DFT results

1. RhCl(PF3)2* → RhCl(PF3)* + PF3* on Rh(111) precovered with 11.4 Al atoms/nm², 1.57 nm² cell: rev-vdW-DF2 (remark: this method missed its lab check on clean surfaces' barriers; the surface itself rearranges; the layer rearranges into a lower form than its reference; an adsorbed state may be short-lived; it may split as it lands; counts from the reactant's rearranged layer; the top may be too high, as its layer is in a higher form than the reactant's; the search may have missed a lower arrangement of the layer) forward activation barrier from the adsorbed reactant 1.11 eV
2. dissociation of adsorbed CHCHCHCHCCH$_2$C into adsorbed CHCCHCHCCH$_2$C and H on Ir(100): r²SCAN+rVV10//rev-vdW-DF2 (remark: the same calculation in rev-vdW-DF2 missed its lab check) forward activation barrier from the adsorbed reactant 0.17 eV
3. the reaction H2O* → OH* + H* on Ru(10-15) precovered with 1.8 (Cp) per nm², 1.69 nm² cell: r²SCAN+rVV10//rev-vdW-DF2 (remark: the same calculation in rev-vdW-DF2 missed its lab check on clean surfaces' barriers) forward activation barrier from the adsorbed reactant 0.69 eV, activation energy of the reverse reaction from the separately adsorbed products 1.87 eV
4. reaction Ru(CO)4* → Ru(CO)3* + CO* on Ru/Si-terminated CsCl-type RuSi(110) precovered with 4.1 I per nm², periodic surface cell of 0.97 square nanometres: optB88-vdW//rev-vdW-DF2 (remark: the same calculation in rev-vdW-DF2 missed its lab check on clean surfaces' barriers; the saddle has no imaginary mode on a rigid slab; the saddle is mainly another motion than the bond's breaking) forward activation barrier from the adsorbed reactant 0.45 eV, apparent activation barrier, referenced to the gas-phase reactant -1.90 eV